## amorphous In-Zn oxide (In:Zn = 1:2), 48 Zn atoms, defect-free, quenched sample 5
DFT-r2SCAN results
remark: not checked against measurements; a learned potential made the glass
mean Zn 1s core-level binding-energy shift in the initial-state approximation for the 42 sites bonded to 4 O, with respect to the mean of all Zn sites: 0.01 eV
mean Zn 1s core-level binding-energy shift in the initial-state approximation for the 6 sites bonded to 5 O, with respect to the mean of all Zn sites: -0.04 eV